At the BEEF-vdW level, the (11-20) surface of In5N2PAs2 (R3m) (7.9 Å film) (remark: doubtful: it includes the strain energy of another functional's geometry) shows a surface energy γ of 0.34 J m⁻².

At the r²SCAN level, As substituting for Sb (site 1 of 3) in Ga7P4Sb3 (Cm) (1 in 9) shows a substitution energy of -0.75 eV.

At the GGA-PBEsol level, the (101̄0) facet of Rh₂Pd₇ (P3̄1m, #162) (16.3 Å thick) shows an E_vac − E_F of 4.80 eV.

According to GGA-PBEsol, neutral H at an interstitial site in Ba₂SrAg₆ (P3̄1m, #162) (vs. pure elements, 27 atoms/cell) has a formation energy E_f of -0.04 eV.

According to GGA-PBEsol, InAl3As3P (Pm) has a mean atomic volume of 23.4 Å^3/atom.

According to r²SCAN, a Ge substitutional on Al (site 3 of 5) in Sr₂MgAl₇ (P4̄m2, #115) (1 out of 28) has a DOS within ~0.4 eV of E_F of 0.241 states/eV per atom.

At the GGA-PBEsol level, neutral interstitial B in FeAl₂B₂ (P4/mbm, #127) (vs. pure elements, 40 atoms/cell) shows a formation energy E_f of 1.77 eV.

According to AM05, the (100) facet of CaRuAsF (P4/nmm, #129) (12.1 Å thick) has an E_vac − E_F of 3.40 eV.

According to r²SCAN, a neutral Pt antisite on the Mo site (site 3 of 5) in WMo₅Ir₄Pt₂ (Pmm2, #25) (vs. pure elements, 48 atoms/cell) has a formation energy E_f of 0.13 eV.

At the vdW-DF3-opt1 level, the (110) surface of RuRhAlSi (F-43m) (8.3 Å film) shows a DOS within ~0.2 eV of E_F of 0.422 states/eV per atom.

According to optB88-vdW, Pd₃Cu₃Ga₂ (Pmmm, #47) has a DOS within ~0.4 eV of E_F of 0.307 states/eV per atom.

At the r²SCAN level, a neutral Cu vacancy (next to 2 Au and 10 Cu) in AuCu₃ (Pmmm, #47) (32-atom host supercell) shows a mean outward NN displacement Δr around the defect of -0.021 Å and a maximum host-atom displacement of 0.034 Å.

At the r2SCAN+D3(BJ) level, a two-dimensional structure of Zr₂Sn₂S₇Se (Pm, #6) (2 layers thick) shows a CBM effective mass of 0.38 m_e.

According to r²SCAN, the (100) facet of EuFCl (P4/nmm, #129) (8.0 Å thick) has a net magnetic moment μ of 2.33 Bohr magnetons per atom.

According to HSE, a neutral Pt vacancy (site 6 of 8) in Fe₅Co₃Pt₈ (Pm, #6) (vs. pure elements, 32 atoms/cell) (remark: doubtful: it includes the strain energy of another functional's geometry) has a formation energy E_f of 2.51 eV.

According to HSE, CaPb₃Zr₄O₁₂ (P1, #1) has a calculated largest E_g near the Fermi energy of 4.339 eV and a calculated HOMO-LUMO energy gap ΔE_HL of 4.339 eV.

According to r²SCAN, Mn₄CoNiAl₂ (P4̄m2, #115) has a net magnetic moment μ of 1.93 Bohr magnetons per atom.

At the EV93 level, the (010) facet of Cr₄N (Fdd2, #43) (4.6 Å thick) (remark: doubtful) shows a DOS within ~0.2 eV of E_F of 0.554 states/eV per atom, a spin polarization near E_F of -2.97 % and a maximum atom-resolved spin moment of 2.071 μB.

At the r²SCAN level, the (110) facet of Li₂CdSb (Fm3̄m, #225) (4.7 Å thick) shows a DOS within ~0.2 eV of E_F of 0.378 states/eV per atom.

According to GGA-PBEsol, a (110)-oriented slab of Ti₅Ru₃ (thickness ≈ 9 Å) has an E_vac − E_F of 4.38 eV.

According to GGA-PBEsol, RuCo₄Si₅ (P4/mmm, #123) has an E_form of -0.55 eV per atom.

At the r²SCAN level, the (112̄0) facet of SrPbSe₂ (R3̄m, #166) (4.4 Å thick) shows a surface energy γ of 0.41 J m⁻².

According to r²SCAN, a neutral Ba vacancy (14-fold site) in Ba9Ge4O (C2/m) (28-atom cell) has a maximum host-atom displacement of 1.139 Å.

At the DFT-LDA level, a Si substitutional on As in Ba₂CdAsBi (Cmc2₁, #36) (1 out of 6) (remark: doubtful: it includes the strain energy of another functional's geometry) shows a substitution energy of 2.05 eV.

According to GGA-PBEsol, the (111) facet of Cu3Au-type Pt₃In (9.2 Å thick) has a DOS within ~0.2 eV of E_F of 0.926 states/eV per atom.

According to PBEsol+D3(BJ), the (110) facet of CdGeN₂ (I4̄2d, #122) (8.6 Å thick) has a valence band maximum below the vacuum level of 5.53 eV.

According to DFT-LDA, the (100) facet of ScCuSe₂ (C2/m, #12) (12.5 Å thick) (remark: doubtful: it includes the strain energy of another functional's geometry) has a surface energy γ of 0.45 J m⁻².

According to SevenNet-l3i5 (machine-learned potential), LuLaO₂ (R3̄m, #166) has a softest optical mode frequency at q = 0 (negative if unstable) of 54.69 cm^-1.

According to HISS, the (010) facet of In₂MnZr₂S₆ (C2/m, #12) (5.4 Å thick) (remark: not the ground state) has a net magnetic moment μ of 0.27 Bohr magnetons per atom.

According to HSE06@PBE, the (111) facet of cubic Mg₂Ge (3.7 Å thick) has an electron affinity χ of 2.59 eV.

According to r²SCAN, Li₄Ba₂AsP₃ (Amm2, #38) (remark: doubtful) has a CBM effective mass of 0.39 m_e.

According to HSE, the (110) surface of Ti4CoPd (P4/mmm) (8.5 Å film) has a net magnetic moment μ of 0.44 Bohr magnetons per atom.